Q: What does HSE06 + spin-orbit coupling give for the In0.0625Al0.1875Ga0.75Sb/AlSb heterojunction on a (001) Al0.5625Ga0.4375Sb substrate?
A: The conduction band discontinuity ΔEc (positive if higher in AlSb) is 0.386 eV, the valence band discontinuity ΔEv (positive if higher in In0.0625Al0.1875Ga0.75Sb) is 0.382 eV, the calculated bandgap of In0.0625Al0.1875Ga0.75Sb is 0.737 eV and the calculated bandgap of AlSb is 1.50 eV.

Q: What does HSE06 + spin-orbit coupling give for the GaSb/In0.875Al0.125As0.75Sb0.25 heterojunction on a (001) GaSb substrate?
A: The conduction band discontinuity ΔEc (positive if higher in In0.875Al0.125As0.75Sb0.25) is -0.684 eV, the valence band discontinuity ΔEv (positive if higher in GaSb) is 0.371 eV, the calculated bandgap of GaSb is 0.589 eV and the calculated bandgap of In0.875Al0.125As0.75Sb0.25 is 0.276 eV.

Task: estimate the a dielectric-dependent hybrid + spin-orbit coupling result for the Pb0.5Ca0.5HfO3/PbSnO3 heterojunction on a (001) Ba0.5Pb0.5HfO3 substrate (remark: this method failed a lab check: barrier for electrons).
Answer: conduction band discontinuity ΔEc (positive if higher in PbSnO3) -1.93 eV

Q: What does HSE06 + spin-orbit coupling give for the InP0.3125As0.6875/GaAs0.0625P0.1875Sb0.75 heterojunction on a (001) InP substrate?
A: The conduction band discontinuity ΔEc (positive if higher in GaAs0.0625P0.1875Sb0.75) is 0.700 eV, the valence band discontinuity ΔEv (positive if higher in InP0.3125As0.6875) is -0.567 eV, the calculated bandgap of InP0.3125As0.6875 is 0.631 eV and the calculated bandgap of GaAs0.0625P0.1875Sb0.75 is 0.764 eV.

Q: What does HSE06 + spin-orbit coupling give for the InSb0.8125P0.1875/Zn0.0625Cd0.5625Mg0.375Te heterojunction on a (110) MgTe substrate (remark: a layer has next to no gap; this method failed a lab check: barrier for electrons)?
A: The conduction band discontinuity ΔEc (positive if higher in Zn0.0625Cd0.5625Mg0.375Te) is 0.971 eV.

Task: estimate the HSE06 + spin-orbit coupling result for the In0.6875Al0.0625Ga0.25As/Ga0.5In0.5As heterojunction on a (001) InP substrate.
Answer: conduction band discontinuity ΔEc (positive if higher in Ga0.5In0.5As) 0.0377 eV, valence band discontinuity ΔEv (positive if higher in In0.6875Al0.0625Ga0.25As) 0.0359 eV, calculated bandgap of In0.6875Al0.0625Ga0.25As 0.578 eV and calculated bandgap of Ga0.5In0.5As 0.652 eV

Q: What does HSE06 + spin-orbit coupling give for the ZnS0.25Se0.5625Te0.1875/Zn0.5Cd0.5S0.9375Te0.0625 heterojunction on a (110) ZnSe substrate?
A: The conduction band discontinuity ΔEc (positive if higher in Zn0.5Cd0.5S0.9375Te0.0625) is -0.380 eV, the valence band discontinuity ΔEv (positive if higher in ZnS0.25Se0.5625Te0.1875) is 0.510 eV, the calculated bandgap of ZnS0.25Se0.5625Te0.1875 is 2.08 eV and the calculated bandgap of Zn0.5Cd0.5S0.9375Te0.0625 is 2.21 eV.

Q: What does HSE06 + spin-orbit coupling give for the Cd0.5625Zn0.4375Se/Cd0.375Mg0.625S0.125Se0.6875Te0.1875 heterojunction on a (001) Cd0.375Mg0.625S0.125Se0.6875Te0.1875 substrate?
A: The conduction band discontinuity ΔEc (positive if higher in Cd0.375Mg0.625S0.125Se0.6875Te0.1875) is 0.503 eV, the valence band discontinuity ΔEv (positive if higher in Cd0.5625Zn0.4375Se) is 0.218 eV, the calculated bandgap of Cd0.5625Zn0.4375Se is 1.56 eV and the calculated bandgap of Cd0.375Mg0.625S0.125Se0.6875Te0.1875 is 2.28 eV.

Q: What does HSE06 + spin-orbit coupling give for In0.875Ga0.125As/In0.5Al0.5As0.6875Sb0.3125 on In0.625Al0.375As(001)?
A: The conduction band discontinuity ΔEc (positive if higher in In0.5Al0.5As0.6875Sb0.3125) is 0.771 eV, the valence band discontinuity ΔEv (positive if higher in In0.875Ga0.125As) is -0.0897 eV, the calculated bandgap of In0.875Ga0.125As is 0.362 eV and the calculated bandgap of In0.5Al0.5As0.6875Sb0.3125 is 1.04 eV.

Q: What does HSE06 + spin-orbit coupling give for the Al0.3125In0.6875As/InAs heterojunction on a (001) Al0.3125In0.6875As substrate?
A: The conduction band discontinuity ΔEc (positive if higher in InAs) is -0.422 eV, the valence band discontinuity ΔEv (positive if higher in Al0.3125In0.6875As) is -0.240 eV, the calculated bandgap of Al0.3125In0.6875As is 0.980 eV and the calculated bandgap of InAs is 0.318 eV.

Q: What does HSE06 + spin-orbit coupling give for the MgTe0.375Se0.625/GaSb heterojunction on a (110) GaSb substrate (remark: this method failed a lab check: barrier for electrons)?
A: The conduction band discontinuity ΔEc (positive if higher in GaSb) is -0.378 eV.

Task: estimate the HSE06 + spin-orbit coupling result for the Sn0.125Ge0.875/Ge heterojunction on a (001) Si0.5Ge0.5 substrate.
Answer: conduction band discontinuity ΔEc (positive if higher in Ge) 0.129 eV, valence band discontinuity ΔEv (positive if higher in Sn0.125Ge0.875) 0.258 eV and calculated bandgap of Ge 0.681 eV

Task: estimate the HSE06 + spin-orbit coupling result for the Ga0.3125In0.6875As/In0.375Al0.625As0.8125Sb0.1875 heterojunction on a (001) GaSb substrate.
Answer: conduction band discontinuity ΔEc (positive if higher in In0.375Al0.625As0.8125Sb0.1875) 0.768 eV, valence band discontinuity ΔEv (positive if higher in Ga0.3125In0.6875As) 0.0953 eV, calculated bandgap of Ga0.3125In0.6875As 0.163 eV and calculated bandgap of In0.375Al0.625As0.8125Sb0.1875 1.03 eV

Task: estimate the HSE06 + spin-orbit coupling result for Zn0.8125Cd0.1875Se0.8125Te0.1875/Hg0.1875Mg0.8125Se on InP(001).
Answer: conduction band discontinuity ΔEc (positive if higher in Hg0.1875Mg0.8125Se) -0.0782 eV, valence band discontinuity ΔEv (positive if higher in Zn0.8125Cd0.1875Se0.8125Te0.1875) 0.757 eV, calculated bandgap of Zn0.8125Cd0.1875Se0.8125Te0.1875 1.78 eV and calculated bandgap of Hg0.1875Mg0.8125Se 2.46 eV

Q: What does HSE06 + spin-orbit coupling give for In0.1875Ga0.8125Sb/In0.1875Al0.8125Sb on In0.25Al0.75Sb(001)?
A: The conduction band discontinuity ΔEc (positive if higher in In0.1875Al0.8125Sb) is 0.798 eV, the valence band discontinuity ΔEv (positive if higher in In0.1875Ga0.8125Sb) is 0.414 eV, the calculated bandgap of In0.1875Ga0.8125Sb is 0.232 eV and the calculated bandgap of In0.1875Al0.8125Sb is 1.44 eV.

Task: estimate the a dielectric-dependent hybrid + spin-orbit coupling result for Sr0.5Ca0.5TiO3/KTa0.25Sb0.75O3 on KTa0.5Sb0.5O3(001) (remark: this method failed a lab check: barrier for electrons).
Answer: conduction band discontinuity ΔEc (positive if higher in KTa0.25Sb0.75O3) -1.34 eV